amorphous SiO₂ slab carrying 4.1 F atoms per nm² of surface, etch step (*O)2SiF2 + HCl(g) → (*O)SiClF2 + *OH (HCl breaking the Si-O back bond), cleavage of the 1.61 Å bond of the Si initially coordinated by F at 1.56 and 1.58 Å and O at 1.60 and 1.61 Å, cell area 1.45 nm² by transition-state theory on RPBE//r2SCAN+rVV10 (remark: r2SCAN+rVV10 missed its lab check on barriers; one patch of a glass that a learned potential made; one site of one small amorphous model; the surface is metastable, as it has a lower form) -> log10 of the reaction rate per free site in s⁻¹ from the gas phase at 1 Torr and 25 °C -27.1, log10 of the reaction rate per free site in s⁻¹ from the gas phase at 1 Torr and 250 °C -14.5, log10 of the reaction rate per free site in s⁻¹ from the gas phase at 1 Torr and 600 °C -7.7
Si(100)-(2×1), with one Cl on each dimer atom, etch step (*Si)2SiCl2 + HCl(g) → (*Si)SiCl3 + *SiH (HCl breaking the Si-Si back bond; once the site has reacted with 1 Cl2), 1.18 nm² cell by transition-state theory on rev-vdW-DF2//r2SCAN+rVV10 (remark: r2SCAN+rVV10 missed its lab check on barriers; includes the strain of a crowded layer) -> log10 of the reaction rate per free site (s⁻¹) from the gas at 1 Torr and 25 °C -19.3, log10 of the reaction rate per free site (s⁻¹) from the gas at 1 Torr and 250 °C -10.0, log10 of the reaction rate per free site (s⁻¹) from the gas at 1 Torr and 600 °C -4.9, base-10 logarithm of the forward rate constant in s⁻¹ at 25 °C, with the adsorbed state as the initial state -12.9, base-10 logarithm of the forward rate constant in s⁻¹ at 250 °C, with the adsorbed state as the initial state -2.8
Ge(110), with one H on each top Ge atom, etch step (*Ge)(*GeH)2GeH + H2(g) → (*Ge)(*GeH)GeH2 + *GeH2 (H2 breaking the Ge-Ge chain bond), 1.36 nm² cell by transition-state theory on r2SCAN+rVV10 (remark: this method missed its lab check on barriers) -> log10 of the reaction rate per free site in s⁻¹ from the gas phase at 1 Torr and 25 °C -43.1, log10 of the reaction rate per free site in s⁻¹ from the gas phase at 1 Torr and 250 °C -22.4, log10 of the reaction rate per free site in s⁻¹ from the gas phase at 1 Torr and 600 °C -11.4
Si₀.₅Ge₀.₅(100)-(2×1), with one H on each dimer atom, etch step (*Ge)2(*GeH)SiH + Cl2(g) → (*Ge)2SiHCl + *GeHCl (Cl2 breaking the Si-Ge dimer bond), site with one Si atom initially bonded to one H (1.49 Å) and three Ge (2.38, 2.39, 2.44 Å), 1.22 nm² surface cell by transition-state theory on RPBE//r2SCAN+rVV10 (remark: r2SCAN+rVV10 missed its lab check on barriers; a lower path may exist; one random arrangement of the alloy) -> log10 of the reaction rate per free site (s⁻¹) from the gas at 1 Torr and 25 °C -5.4, log10 of the reaction rate per free site (s⁻¹) from the gas at 1 Torr and 250 °C -1.8, log10 of the reaction rate per free site (s⁻¹) from the gas at 1 Torr and 600 °C 0.3